Calculated properties

1. amorphous InGaZnO4 (cooled at 270 K/ps), Zn atom (neighbours O at 1.91, 1.95, 2.03 and 2.05 Å; H at 1.79 Å; nearest metal Ga at 3.05 Å; 1.79 Å from the defect) at interstitial H (charge 0; as H on metal; nearest metals Zn at 1.8 Å, Zn at 2.0 Å, In at 2.3 Å, Ga at 2.7 Å and Ga at 3.1 Å): HSE06 on r2SCAN geometries (remark: a learned potential made the glass; the isotropic part lacks core polarization; this form is never the stable one in HSE06) isotropic ⁶⁷Zn hyperfine coupling constant -69.1 MHz, smallest-magnitude principal value of the ⁶⁷Zn hyperfine tensor -60.7 MHz, intermediate-magnitude principal component of the zinc-67 hyperfine interaction -63.4 MHz, zinc-67 principal hyperfine parameter A of largest magnitude -83.2 MHz